When an ordered monolayer of the phosphonic acid C12H27O3P (R-PO(OH)2 → RPO3H* + ½ H2, R = dodecyl) on bare θ-TaN(0001), ending in Ta (4.48 molecules per nm², 1 per cell) is calculated with optB88-vdW on rev-vdW-DF2 geometries (remark: not checked against measurements; noisy by about 0.05 eV), the work function of the uncoated surface is 5.26 eV.
When mercury-doped GaAs (F-43m) with a dopant concentration of 6.9×10²⁰ atoms/cm³ (3.12% of the gallium replaced) (periodic charge-neutral doping, pristine r2SCAN lattice constants) is calculated with r2SCAN (remark: not checked against measurements), the change from spin-orbit coupling in the Fermi level's depth in the band (undoped host with as many holes in rigid bands) is 0.097 eV.
When a Ga atom (with a share of the trapped electrons; neighbours O at 1.86, 1.94 and 2.00 Å; nearest metal Zn at 2.47 Å; 1.85 Å from the defect) at an O vacancy (charge 0; the missing O was bonded to 2 Ga and 1 Zn; nearest metals Zn at 1.5 Å, Ga at 1.8 Å, Ga at 2.1 Å, Zn at 3.1 Å and Zn at 3.3 Å) in amorphous phase of In-Ga-Zn-O with 1:1:2 cation stoichiometry is calculated with HSE06 ΔSCF on r2SCAN geometries (remark: not checked against measurements; a learned potential made the glass; includes a lasting rearrangement of the glass), the core-level Ga 2p binding-energy shift (relative to its element's mean in the defect-free film) is -0.57 eV.
When the elementary step MoCl<sub>4</sub>* → MoCl<sub>3</sub>* + Cl* on Al-covered Mo(110) with 14.3 preadsorbed Al atoms per nm² (slab area 1.12 × 10⁻¹⁴ cm² per cell) is calculated with RPBE//rev-vdW-DF2 (remark: it may split as it lands; further bonds break past the saddle), the activation barrier from the adsorbed reactant is 0.42 eV.
We ran PBEsol on r2SCAN geometries on Fe on Ta's site in TaSi2 [P6222] (rich limits set by the pure elements or spontaneous vacancies, ignoring other compounds) (remark: not checked against measurements) and found that its solution energy (Ta-rich, Fe from bulk Fe) is 1.60 eV and its solution energy (Si-rich, Fe from bulk Fe) is -0.14 eV.
We ran LAK on r2SCAN geometries on an O atom (bonded to 1 In and 2 Ga; 2.59 Å from the defect) at an O vacancy holding one H (charge -1; as H on metal; the missing O was bonded to 1 In and 2 Ga; nearest metals In at 1.8 Å, Ga at 1.8 Å, Ga at 2.4 Å, Ga at 3.2 Å and Ga at 3.3 Å) in amorphous In-Ga-Zn oxide (In:Ga:Zn = 1:4:1) (remark: such values missed their lab check; a learned potential made the glass; metals trap two of the electrons, and in HSE06 such forms are almost never as stable as charge +1) and found that its quadrupole coupling C_Q of ¹⁷O is 5.45 MHz.
We ran DD-r2SCAN on a Zr–vacancy defect pair (Zr<sub>Ga</sub>–V<sub>Ga</sub>) in beta-gallium(III) oxide (on the 4-fold O-coordinated Ga site (mean Ga–O 1.84 Å) and the 6-fold O-coordinated Ga site (mean Ga–O 2.00 Å), magnetic moment 1 μB in the -1 charge state and 0 μB in the -2 state, metastable configuration for charges -1 and -2) (remark: one charge is never the lowest (negative U); the host also self-traps holes; such values missed their lab check) and found that its emission width at 0 K (hole capture at charge -2) is 0.59 eV.
We ran optB88-vdW//rev-vdW-DF2 on HCOO adsorbed on Ru(10-15) precovered with 5.9 C2H5 per nm² (1.35 nm² cell) (remark: the same calculation in rev-vdW-DF2 missed its lab check on clean surfaces; the layer rearranges into a higher form than its reference, and a lower one may exist; the layer has a lower arrangement that the search missed; the search may have missed a lower arrangement of the layer) and found that its formation energy (against H2O(g), CH4(g) and H2(g)) is 0.90 eV and its change in adsorption energy from the clean surface (positive if weaker) is 0.98 eV.
When CN adsorbed on the θ-phase CuAl<sub>2</sub> (101) surface, Al/Cu-terminated (slab area 1.41 × 10⁻¹⁴ cm² per cell) is calculated with rev-vdW-DF2 (remark: the surface itself rearranges), the work function (4.3 per nm²) is 4.75 eV and the mean Bader charge per adsorbate (4.3 per nm²) is -1.03 e.
We ran r2SCAN+rVV10 on the reaction O-Hf(OiPr)3* → O-Hf(OH)(OiPr)2* + MeCH=CH2 (alkene elimination; following O-H* + Hf(OiPr)4 → O-Hf(OiPr)3* + iPrOH; the grafted Hf is bonded to one O and one OH of the surface) on α-cristobalite SiO<sub>2</sub>(101) with a single-silanol surface concentration of 4.9 × 10¹⁴ cm⁻² (simulation box cross-sectional area: 1.63 nm2) and found that its length of the new O-H bond in the product (shorter of two) is 0.96 Å and its length of the new O-H bond in the product (longer of two) is 0.97 Å.
We ran rev-vdW-DF2 on an ordered monolayer of the amine C12H27N (R-NH2 → RNH2*, R = dodecyl) on unfunctionalized RuO<sub>2</sub>(110) (remark: this kind of calculation missed its lab check; r2SCAN+rVV10's magnetism here may be an artefact; at one density or more, not every molecule is bonded to the surface; at one density or more, without spin, though the layer may be magnetic) and found that its packing density with the lowest energy per molecule (out of 2.55, 3.4 and 5.1) is 2.55 molecules/nm².
When the mean spectrum of 8 random O atoms in amorphous oxide of Ga and Zn in the atomic ratio 1:2 (undefected host, quenched structure no. 2, broadening width 1 eV, energies corrected to reproduce the experimental peak in ZnO) is calculated with LAK with a full core hole on r2SCAN geometries (remark: not checked against measurements; a learned potential made the glass), the peak cross-section of the O K-edge absorption (the only peak) is 1.09 Mb.